Calculated properties

monoclinic zirconium oxide, Tc-on-Zr substitution, charge -1, spin 1, about C1 symmetry, nucleus: Tc with 6 O at 2.00 to 2.22 Å, part of the defect and with the most spin / PBEsol on HSE06 geometries (remark: transition-metal guests' couplings missed their lab check; the orbital term is left out, and may be large) / ⁹⁹Tc Fermi-contact hyperfine constant -230 MHz / ⁹⁹Tc dipolar hyperfine constant b (A∥ = a + 2b) 71.5 MHz
magnesia in Fm-3m, Tc-on-Mg substitution, charge 0, spin 1/2, about D4h symmetry, nucleus: Tc with 6 O at 2.15 to 2.21 Å, part of the defect and with the most spin / r²SCAN on HSE06 geometries (remark: transition-metal guests' couplings missed their lab check; the orbital term is left out, and may be large) / ⁹⁹Tc Fermi-contact hyperfine constant -384 MHz / ⁹⁹Tc dipolar hyperfine constant b (A∥ = a + 2b) -123 MHz